First-principles data

According to r²SCAN, BaMg4Si3 (space group P4/mmm) has a K_0 of 55 GPa. At the r²SCAN+rVV10 level, CsRbMg2Bi2 (space group P4mm) shows a K_0 of 20 GPa. According to r²SCAN, BaCdPb (space group P63/mmc) has a K_0 of 31 GPa. According to r²SCAN, V2AlB2 (space group Cmmm) (ISPIN = 1) has a K_0 of 199 GPa. According to r²SCAN, CeFe2B6 (space group Immm) has a K_0 of 222 GPa. According to r²SCAN, ScPd2Cd (space group Fm-3m) has a K_0 of 126 GPa. According to r²SCAN, ScRh6Si3P (space group P-6m2) has a K_0 of 227 GPa. At the r²SCAN level, CaBe2Ge2-type LaPt2Ge2 shows a K_0 of 137 GPa. At the r²SCAN level, Y2Sc6O3 (space group I4/mmm) shows a K_0 of 83 GPa. At the r²SCAN level, KNa2Sb (space group Fm-3m) shows a K_0 of 21 GPa. At the r²SCAN level, CeZnPO (space group R-3m) shows a K_0 of 97 GPa. According to r²SCAN, SrCa2SnO (space group P4/mmm) has a K_0 of 56 GPa. According to GGA-PBE, LaCo2 (space group P6/mmm) has a K_0 of 88 GPa. At the r²SCAN+rVV10 level, PbCdTeO6 (space group P42nm) shows a K_0 of 145 GPa. At the r²SCAN+rVV10 level, CsBaBi (space group P4/nmm) shows a K_0 of 13 GPa. At the GGA-PBE level, DyPd2Ga (space group P63/mmc) shows a K_0 of 107 GPa.